Crystal	Space group	Functional	R(450 nm) [%]	R(550 nm) [%]	R(633 nm) [%]	R(650 nm) [%]
monoclinic LaCoAl	C2/m, no. 12	DFT-r2SCAN	51	50	49	50
CaThRh4	F-43m	DFT-r2SCAN	52	55	68	68
hexagonal HfZr$_5$	P-62m, no. 189	DFT-r2SCAN	61	64	61	61
orthorhombic Mo$_3$PtB$_3$	Cmcm, no. 63	DFT-r2SCAN	53	60	61	61
Ti2W2C3	C2/m	DFT-r2SCAN	48	51	52	53
tetragonal Ni$_7$GaP$_2$	I4/mmm, no. 139	DFT-r2SCAN	54	57	61	62
monoclinic Ho$_2$Mo$_2$C$_3$	C2/m, no. 12	DFT-r2SCAN	37	45	50	50
orthorhombic Ti$_2$WSi$_6$	C222, no. 21	DFT-r2SCAN	49	49	43	44
trigonal Hf$_3$Pd$_4$In$_2$	P-3m1, no. 164	DFT-r2SCAN	42	44	50	51
TmMgSn	I4/mmm	DFT-r2SCAN	44	48	44	43
Rh6CuAl5	Cmmm	DFT-r2SCAN	51	50	52	53
trigonal AcAlIO$_6$	P312, no. 149	DFT-r2SCAN	16	14	13	13
monoclinic Sr$_2$PdSi$_2$	C2/m, no. 12	DFT-r2SCAN	39	44	44	45
monoclinic Sc$_2$Zr$_3$Ni$_2$	C2/m, no. 12	DFT-r2SCAN	53	56	58	57
monoclinic CuPtSe$_3$	C2/m, no. 12	DFT-r2SCAN	51	48	47	47
monoclinic In$_3$GaSn	P2$_1$/m, no. 11	DFT-r2SCAN	86	86	86	86